Calculated properties

Q: What does LDA give for Bi2Sb2S3Te3 in R3m (biaxially strained by +1% in the (001) plane)?
A: The strain energy Es is 1.563 meV/atom and the average in-plane stress (tensile positive) is 0.896 GPa.

Q: What does SevenNet-0 (machine-learned potential) give for the tungsten molybdenum nitride WMoN2 in P-3m1 (biaxially strained by -2% in the (11-20) plane)?
A: The strain energy Es is 15.84 meV/atom and the average in-plane stress (tensile positive) is -12.10 GPa.